Simulation summary

* pseudobrookite TiFe2O5: r2SCAN+U mean phonon frequency (Fe) 250 cm-1, mean phonon frequency (Ti) 315 cm-1, mean phonon frequency (O) 431 cm-1
* huanzalaite (WMgO4), electrons: r2SCAN + SOC Seebeck coefficient at 300 K (doping 1e+18 per cm³) -640 μV/K, Seebeck coefficient at 300 K (doping 1e+19 per cm³) -443 μV/K, Seebeck coefficient at 300 K (doping 1e+20 per cm³) -254 μV/K, Seebeck coefficient at 300 K (doping 1e+21 per cm³) -113 μV/K
* KInTe2 (I4/mcm): r2SCAN+rVV10 rms displacement along one axis at 298 K (K) 0.163 Å, rms displacement along one axis at 298 K (In) 0.133 Å, rms displacement along one axis at 298 K (Te) 0.131 Å
* orthorhombic ZnP3 (No. 59), T/K = 600: DFT-r2SCAN frequency below which heat is carried in 100 nm grains (50%) 80 cm-1, frequency below which heat is carried in 100 nm grains (90%) 178 cm-1
* hexagonal BaH2, holes: HSE06 + SOC Seebeck coefficient at 900 K (doping 1e+18 per cm³) 568 μV/K, Seebeck coefficient at 900 K (doping 1e+19 per cm³) 371 μV/K, Seebeck coefficient at 900 K (doping 1e+20 per cm³) 182 μV/K, Seebeck coefficient at 900 K (doping 1e+21 per cm³) 65 μV/K
* AlWO4 (Cmmm): r2SCAN+U mean on site force constant (Al) 271 N/m, mean on site force constant (W) 535 N/m, mean on site force constant (O) 272 N/m
* Ba2V(BO3)2 (C2/m): r2SCAN+U vibrational free energy (50 K) 83 meV/atom, vibrational free energy (100 K) 81 meV/atom, vibrational free energy (200 K) 71 meV/atom, vibrational free energy (298 K) 54 meV/atom, vibrational free energy (600 K) -33 meV/atom, vibrational free energy (1000 K) -199 meV/atom
* orthorhombic ZrY2S5 (No. 62): DFT-r2SCAN rms displacement along one axis at 298 K (Y) 0.082 Å, rms displacement along one axis at 298 K (Zr) 0.073 Å, rms displacement along one axis at 298 K (S) 0.082 Å
* monoclinic Ga2MgI8 (No. 12): r2SCAN+rVV10 rms displacement along one axis at 0 K (Mg) 0.069 Å, rms displacement along one axis at 0 K (Ga) 0.050 Å, rms displacement along one axis at 0 K (I) 0.050 Å
* orthorhombic Sr2BaAs4 (No. 43): r2SCAN+rVV10 and r2SCAN elastic constant (C44) 21.7 GPa, elastic constant (C55) 20.3 GPa, elastic constant (C66) 27.8 GPa
* trigonal Ag2CaTe2 (No. 164), holes: HSE06 + SOC highest power factor over relaxation time (with a coefficient of at least 100 microvolt per K, 300 K) 5.7 ×10¹⁰ W/(m K² s)
* tetragonal WYBa2O6 (No. 84): r2SCAN+U and HSE06 strongest infrared line 554 cm-1, strongest infrared line's intensity 2637 km/mol, total infrared intensity 11418 km/mol, highest polar longitudinal frequency 702 cm-1
* monoclinic In2Ag2TeS3 (No. 5): r2SCAN+rVV10 and r2SCAN strongest infrared line 272 cm-1, strongest infrared line's intensity 364 km/mol, total infrared intensity 2009 km/mol, highest polar longitudinal frequency 336 cm-1
* CoNi7Si8 (P-1): DFT-r2SCAN vibrational free energy (50 K) 50 meV/atom, vibrational free energy (100 K) 48 meV/atom, vibrational free energy (200 K) 38 meV/atom, vibrational free energy (298 K) 20 meV/atom, vibrational free energy (600 K) -78 meV/atom, vibrational free energy (1000 K) -265 meV/atom
* trigonal Ca2BaSb2 (No. 164), electrons: HSE06 + SOC Seebeck coefficient at 300 K (doping 1e+18 per cm³) -524 μV/K, Seebeck coefficient at 300 K (doping 1e+19 per cm³) -328 μV/K, Seebeck coefficient at 300 K (doping 1e+20 per cm³) -146 μV/K, Seebeck coefficient at 300 K (doping 1e+21 per cm³) -37 μV/K
* Mo2TeSeS2 (P3m1), at 300 K: r2SCAN+rVV10 (remark: metallic, and in good metals electrons carry most of the heat; the lattice part leaves out scattering by electrons, so may be too high) lattice thermal conductivity (a) 52 W/(m K), lattice thermal conductivity (b) 52 W/(m K), lattice thermal conductivity (c) 0.73 W/(m K)